Simulation summary

1. pyrite-type rhodium ditelluride: PBEsol formation energy from the elements -0.4 eV atom⁻¹
2. Ga<sub>3</sub>CrTe<sub>5</sub> in P3m1, No. 156: r²SCAN+rVV10 (remark: the magnetic order is undecided) total magnetic moment per atom 0.3 μ_B/atom
3. VF2 in Pa-3: r²SCAN+U+rVV10 spin polarisation of the current along its most favourable direction 0.0 %, largest altermagnetic band splitting 0.00 eV, average altermagnetic spin splitting 0.000 eV, stabilization energy of the best altermagnetic state over the best non-altermagnetic state -0.6 meV per magnetic atom
4. Ti<sub>2</sub>FeRh<sub>5</sub>B<sub>2</sub> in P4/mbm, No. 127, compare: mixture: PBE against the same mixture E(compound) − E(competing-phase mixture) in DFT-PBE 63 meV atom⁻¹
5. Li10Mn8Ni9Ge9 in I-4m2: r2SCAN crystallographic density D<sub>x</sub> 6.36 g/cc, energy relative to the most stable decomposition products 5 meV atom⁻¹, cohesive energy 3.64 eV atom⁻¹, DOS at the Fermi level 0.28 per eV per atom
6. K<sub>5</sub>AgO<sub>2</sub>I<sub>2</sub> in Pbam, No. 55: HSE06 calculated min. direct gap 3.18 eV
7. rock-salt lithium bromide in Fm-3m, No. 225: r2SCAN formation energy from the elements -1.7 eV atom⁻¹ [measured: formation enthalpy -83.7 kcal/mol (single crystal, 298 K)]
8. K<sub>2</sub>NaCuH<sub>6</sub> in I4/mmm, No. 139: AFQMC on cohesion (with the RPA's size correction) cohesive energy from auxiliary-field quantum Monte Carlo 2.10 eV atom⁻¹, proportion of the cohesion energy arising from correlation effects 39 %
9. HfAuGa in P-6m2: r2SCAN formation energy from the elements -0.6 eV atom⁻¹
10. Na<sub>5</sub>LiBi<sub>3</sub> in Ama2, No. 40: r2SCAN calculated energy band gap 0.0 eV
11. LuRhZn in Pnma, No. 62: r2SCAN crystallographic density D<sub>x</sub> 10.68 g/cc, energy relative to the most stable decomposition products -43 meV atom⁻¹, cohesive energy 4.52 eV atom⁻¹, DOS at the Fermi level 0.44 per eV per atom
12. Ti<sub>6</sub>InTe in Pm-3, No. 200: PBE crystallographic density D<sub>x</sub> 6.15 g/cc, energy relative to the most stable decomposition products 29 meV atom⁻¹, cohesive energy 4.78 eV atom⁻¹, DOS at the Fermi level 1.56 per eV per atom